| compound | symmetry | case | functional | remark | resistivity times mean free path, ρλ (along c) [10⁻¹⁶ Ω m²] |
|---|---|---|---|---|---|
| WVPd4 | P4/mmm | - | r²SCAN | - | 13.46 |
| OY | P6$_{3}$/mmc | - | r²SCAN | - | 6.949 |
| CaMg$_{2}$Ni$_{2}$ | I4/mmm | - | r²SCAN | - | 9.429 |
| SrPd2SiAs | I4mm | - | r²SCAN | - | 10.46 |
| MoNTa | P4/nmm | constrained to the ZrTaN lattice | GGA-PBEsol | - | 14.06 |
| Ga$_{3}$NiRh$_{2}$ | P4/mmm | constrained to the IrRh$_{2}$Ga$_{3}$ lattice | GGA-PBEsol | - | 10.84 |
| AgInZn | P4/nmm | - | GGA-PBEsol | - | 14.93 |
| Ga$_{2}$La$_{3}$ | I4/mmm | - | r²SCAN | - | 26.31 |
| Ga$_{2}$PdPtTi$_{2}$ | P-6m2 | - | GGA-PBEsol | - | 4.822 |
| Ga$_{2}$Ge$_{2}$Y | P-3m1 | constrained to the YAl$_{2}$Ge$_{2}$ lattice | GGA-PBEsol | doubtful | 31.35 |
| NbMoRu | P4/nmm | - | r²SCAN | - | 14.09 |
| Hf$_{2}$RhZr$_{3}$ | R-3m | - | r²SCAN | - | 10.64 |